DFT results

According to a collision-limit estimate on r²SCAN-D4//PBE0-D3(BJ), the gas-phase reaction In(NMe2)2(OH) → In(NMe2)(OH) + NMe2 (remark: not checked against measurements) has a common logarithm of an upper bound on the high-pressure-limit rate constant in s⁻¹ at 200 °C of -0.1.

According to RPBE ΔSCF on r²SCAN+rVV10 geometries, an N atom (bonded to 2 C, and to Pt of the surface) of intact adsorbed pyridine on clean Pt(111) (areal coverage of 0.94 per square nanometer) (remark: not checked against measurements) has a core-level N 1s binding-energy shift (relative to N bonded to 2 C in gaseous pyridine, after adding the adsorbate-free surface's work function) of -1.04 eV.

At the optB88-vdW on rev-vdW-DF2 geometries level, an ordered monolayer of the thiol C12H10S (R-SH → RS* + ½ H2, R = biphenyl-4-yl) on bare Rh(111) (4.6 molecules per nm², 2 per cell) (remark: not checked against measurements; noisy by about 0.05 eV) shows a φ (uncoated substrate) of 5.46 eV.

According to HSE, Sc on Zr's site next to Ta on Zr's site in monoclinic ZrO2 (space group P21/c) (charge +1, spin 1/2, about C1 symmetry, nucleus: Zr with 7 O at 2.06 to 2.23 Å, 2.2 Å from the atom with the most spin) has an e²qQ/h (⁹¹Zr) of -26.8 MHz, an EFG asymmetry parameter η of 0.20, a net spin within the atom's Voronoi cell of -0.012 electrons, a local s-channel spin population (PAW-sphere projection) of -0.003 electrons, an atomic p spin population ρp (PAW sphere) of -0.001 electrons and an integrated d spin density inside the atomic PAW sphere of -0.009 electrons.